DFT results

HSEsol run on RuB (space group P-6m2), Ag substituting for Ru, 1 in 18 finished: N(E) within ~0.4 eV of EF = 0.247 states/eV per atom
PBEsol run on CaAu2In2, (100) film, about 9 Å thick (on the ordered crystal's own axes), with Ge for the outermost In finished: work function = 3.93 eV
HISS run on (110) tetragonal Ti4AuIn3 surface (space group P4/mmm, #123), 6.2 Å film finished: computed bandgap energy = 0.00 eV
r2SCAN+D4 run on triclinic SrLa2P2N6 (space group P-1, #2), neutral vacant La site, 33-atom cell, from the pure elements finished: ΔEf = 7.43 eV
PET-OMat-S+D3(BJ) (machine-learned potential) run on InAs, neutral vacant As site, 32-atom cell, In-rich finished: ΔEf = 1.86 eV
r2SCAN run on orthorhombic Hf4FeCu3 (space group Pmmm, #47), Pd-on-Cu substitution (next to 4 Cu, 2 Fe and 8 Hf), 1 in 12 finished: ΔV/V (per-atom volumes) = 0.700 %
HSEsol+SOC run on PbO2 (space group Pnma), (100) surface, 16.3 Å film finished: computed min. direct gap = 0.842 eV
LDA run on tetragonal LiSrBi (space group P4/nmm, #129) finished: V/N = 27.4 Å3/atom
BLYP run on In2AlAs3 (space group C2), (100) surface, 12.6 Å film finished: electron affinity (EA) = 3.72 eV
PBEsol run on (100) tetragonal SrMnSi surface (space group P4/nmm, #129), 7.9 Å film finished: magnetization M = 0.61 μ_B/atom
MGGAC run on HfTiPdCu (space group P4mm) finished: N(E) within ~0.2 eV of EF = 0.522 states/eV per atom
MS-B86bl run on monoclinic TlAu3O6 (space group C2/m, #12), sheet, 1 layer finished: electron affinity (EA) = 4.39 eV
WC run on BaMgAu (space group P4/nmm), (101) surface, 4.0 Å film (remark: doubtful: it includes the strain energy of another functional's geometry) finished: specific surface energy = 0.66 J m-2
r2SCAN run on orthorhombic Zr2ZnN (space group Cmcm, #63) finished: elastic Debye temperature θD = 488.4 K
PBEsol run on monoclinic Ca2ScAgTe4 (space group P2/m, #10) finished: computed bandgap energy = 0.00 eV
r2SCAN run on tetragonal RaAl2Te4 (space group I422, #97), Cs-on-Ra substitution, 1 in 4 finished: substitution energy = 2.69 eV
PBEsol run on trigonal TiTaC (space group P3m1, #156) (remark: doubtful: the cell is unstable against strain in DFT) finished: elastic stiffness coefficient c11 = 423.9 GPa, elastic stiffness coefficient c12 = 104.4 GPa, elastic stiffness coefficient c13 = 92.18 GPa, elastic stiffness coefficient c33 = 391.3 GPa, elastic stiffness coefficient c44 = -62.75 GPa
PBEsol run on CsMgI3 (space group P63/mmc), (10-10) surface, 14.1 Å film finished: specific surface energy = 0.07 J m-2
optB88-vdW run on monoclinic Bi3PS3 (space group P2_1/m, #11), neutral vacant Bi site (next to 3 P and 3 S), 28-atom cell, from the pure elements (remark: doubtful: it includes the strain energy of another functional's geometry) finished: ΔEf = 3.12 eV
LDA+U run on Mg3CdZn4O8 (space group C2), In substituting for Zn (site 1 of 3), 1 in 8 finished: computed largest energy gap near the Fermi level = 1.362 eV, computed energy of the lowest unoccupied state relative to the highest occupied state = 0.000 eV
HSE12 run on (110) thortveitite-type Co2P2O7 surface, 10.0 Å film finished: computed bandgap energy = 5.54 eV
HSE06 run on rhombohedral CaAl2B2O7 (space group R32, #155), Cd-on-Al substitution, 1 in 8 finished: computed largest energy gap near the Fermi level = 4.100 eV, computed energy of the lowest unoccupied state relative to the highest occupied state = 1.760 eV, total spin magnetic moment of the cell = 1 μB, highest spin moment of any atom = 0.766 μB
r2SCAN run on orthorhombic Ga4P3Sb (space group Amm2, #38), Te-on-Sb substitution, 1 in 4 finished: substitution energy = 0.42 eV
PET-OMAD-S (machine-learned potential) run on tetragonal SrRuIrSi2 (space group I-4m2, #119), Mo-on-Ru substitution, 1 in 5 finished: substitution energy = 1.50 eV